First-principles data

r2SCAN+rVV10 gives the etch step (*Si)(*SiH)2SiH + H2O(g) + H2O(g) → (*Si)(*SiH)2Si(OH) + H2(g) + H2O(g) (H2O replacing H, with a second H2O as the proton's relay) on slab of Si(110) whose top-layer atoms are each capped with one H (1.25 nm² cell) (remark: this method missed its lab check on barriers) an activation barrier (from the adsorbed state) of 1.31 eV, a transition-state energy (relative to the separated reactants) of 0.78 eV and a reverse barrier (from the adsorbed products) of 1.71 eV.
HSE06-D3(BJ)//r2SCAN+rVV10 gives the reaction CF3COOH → C2HO2F3(CH3)* (in which the surface's Si-C bond parts, with what it took from the surface in brackets) on methylated amorphous SiO2 (a model of SiOCH), with 2.8 Si-CH3 and 1.4 OH per nm² (1.45 nm² cell) (remark: r2SCAN+rVV10 missed its lab check on barriers; one patch of a glass that a learned potential made; the slab may have a lower form) an activation barrier (from the adsorbed state) of 2.88 eV and a transition-state energy (relative to the separated reactants) of 2.08 eV.